r2SCAN run on TaW2 [C2/m], (001) facet, slab thickness = 6.1 Å finished: average nearest-neighbor distance = 2.690 Å, slab thickness between the outermost nuclei = 4.776 Å, minimum atomic pair distance r_min = 2.686 Å
r2SCAN run on CScSnZr [P63mc], (10-10) facet, slab thickness = 11.6 Å finished: average nearest-neighbor distance = 2.446 Å, slab thickness between the outermost nuclei = 10.42 Å, minimum atomic pair distance r_min = 2.155 Å